When a BaTe₃(100) slab (P-42₁m) (11.9 Å thick film) is calculated with HSE06, the conduction band minimum below the vacuum level is 3.9 eV.

When the (100) surface of BaZn2P2 (I4/mmm) (4.0 Å film) is calculated with r²SCAN, the conduction band minimum below the vacuum level is 2.0 eV.

When a SnSi₂C₃(100) slab (Imm2) (9.7 Å thick film) is calculated with HSE06@PBE, the conduction band minimum below the vacuum level is 4.6 eV.

When a 2D slab of PtSnS₂Se₂ (P2/m) (1 ML) is calculated with HSE06@PBE, the conduction band minimum below the vacuum level is 4.5 eV.

We ran HSE06@PBE on a sheet of Sb2Se3 (Pnma) (3 layers) and found that its conduction band minimum below the vacuum level is 4.0 eV. Measurements on Sb2Se3 (Pnma) find an electron affinity of 4.15 eV.

We ran GGA-PBEsol on a zinc-blende GaSb(110) slab (F-43m) (8.8 Å thick film) and found that its conduction band minimum below the vacuum level is 3.9 eV. Measurements on the (110) surface of GaSb (F-43m) find an electron affinity of 4.06 eV (single crystal, (110) face, photoelectric threshold minus gap).

When the (11-20) surface of CuPt-ordered Ga2PAs (R3m) (8.0 Å film) is calculated with PBE+D3(BJ)+SOC, the conduction band minimum below the vacuum level is 4.0 eV.

When a Na₃Cl₂Br(110) slab (I4/mmm) (5.7 Å thick film) is calculated with PBE0@PBE, the conduction band minimum below the vacuum level is 1.3 eV.

We ran HSE06@PBE on a NaGeNO(100) slab (Pca2₁) (14.0 Å thick film) and found that its conduction band minimum below the vacuum level is 2.8 eV.

We ran HSE06@PBE on a sheet of Sb2SSeTe (Pm) (2 layers) (remark: doubtful) and found that its conduction band minimum below the vacuum level is 4.2 eV.

We ran GGA-PBEsol on an ordered In₀.₈Al₀.₂P₀.₄As₀.₆(100) slab (C2) (14.0 Å thick film) and found that its conduction band minimum below the vacuum level is 3.6 eV.

We ran LDA on a 2D slab of ordered GeSe₀.₅Te₀.₅ (Pmc2₁) (3 monolayers) (remark: doubtful: the cells may differ in a second way, such as a distortion that only some of them made, so their differences needn't come from the stated change) and found that its conduction band minimum below the vacuum level is 4.0 eV.

When a sheet of HAlO2 (Cmc21) (3 layers) is calculated with PBE+D3(BJ), the conduction band minimum below the vacuum level is 1.2 eV.

When a Be₃MgO₄(010) slab (Cm) (7.1 Å thick film) is calculated with PBEsol+D3(BJ), the conduction band minimum below the vacuum level is 1.6 eV.

We ran HSE06@PBE on a Ge₂N₂O(010) slab (Cmc2₁) (8.8 Å thick film) and found that its conduction band minimum below the vacuum level is 4.7 eV.

When a RuSeTe(100) slab (Pmn2₁) (9.9 Å thick film) is calculated with GGA-PBE, the conduction band minimum below the vacuum level is 4.9 eV.